Computed values

2H-NbS₂, +2.4% (0001) biaxial strain, out-of-plane dimension fixed by r²SCAN+rVV10 → computed band gap 0.00 eV; vs measured: unstrained NbS2 (2H, P63/mmc): band gap 0 eV (a metal, no gap)
CaPtBr₆ (R3̄) by r²SCAN → formation enthalpy -1.15 eV/atom
MgRuPdIn (F-43m) by r²SCAN → formation enthalpy -0.35 eV/atom
Ga₆AlAsSb₆ (Imm2) by r²SCAN+SOC (remark: doubtful: it includes the strain energy of another functional's geometry) → formation enthalpy -0.26 eV/atom
MgTi₂Au₃ (P4/mmm) by PBEsol+SOC (remark: doubtful) → magnetic moment per atom 0.26 Bohr magnetons per atom
Ta₅Cr (P4/mmm) by PBEsol (remark: without LO-TO splitting) → highest Γ-point phonon frequency 230 1/cm
KLuPo₂ (P6₃/mmc) by SG4 → hole effective mass (harmonic mean over directions) 0.257 m_e
PdPtAg₂ (F222) by PBEsol → V/N 15.6 Å³ per atom
TiRhAl5 (P4/mmm) by HISS (remark: doubtful: the k-mesh, or the interpolation on it, may be too coarse) → DOS near E_F (about ±0.2 eV) 0.259 states/eV per atom
Nb₅Si (Cmmm) by vdW-DF3-opt1 → formation enthalpy -0.19 eV/atom
Hf₆PtAl₂ (P6̄2m), -3% (112̄0) biaxial strain, out-of-plane dimension fixed by HSE06 → DOS near E_F (about ±0.2 eV) 0.543 states/eV per atom, E_strain 36.10 meV per atom, avg. in-plane stress (+ = tension) -10.23 GPa
Ba2MgWO6 (Fm-3m), on the lattice of Ba2CdWO6 by PBEsol → computed lowest direct band-gap energy E_dir 2.883 eV
BaTiAs2O8 (P-3) by r²SCAN (remark: doubtful) → m_e* 2.50 m_e
CaPdIn₅ (P4/mmm) by PBEsol → elastic stiffness constant C33 96.22 GPa, elastic stiffness constant C44 24.87 GPa, ν (Hill average) 0.298, polycrystalline P-wave velocity 3.597 km s⁻¹, aggregate shear-wave velocity V_S 1.928 km s⁻¹, elastic-constant Debye temperature T_D 224.9 K
HfMoSi₂C₄ (P3m1) by PBEsol → formation enthalpy 0.09 eV/atom
LaGa6 (P4/mmm) by PBEsol → DOS near E_F (about ±0.2 eV) 0.200 states/eV per atom